r²SCAN+rVV10 run on Na2Sr2US6 [C2/m] finished: formation energy = -1.77 eV/atom
r2SCAN meta-GGA run on Ti2W [P-3m1] finished: width of hyperbolic range = 0.00 eV, mean interband ε2 from 800 to 2500 nm = 53
r2SCAN meta-GGA run on YMg6Ag6 [Immm] finished: interband ε2 (3 eV) = 6.7, interband ε2 (5 eV) = 3.8
r2SCAN meta-GGA run on ScTa2O6 [P321] finished: plasma frequency = 1.17 eV, rms Fermi velocity = 1.37 ×10⁵ m/s, resistivity times mean free path = 57.3 ×10⁻¹⁶ Ω m², lowest plasma frequency = 0.95 eV, highest plasma frequency = 1.51 eV, resistivity times mean free path along best axis = 31.1 ×10⁻¹⁶ Ω m²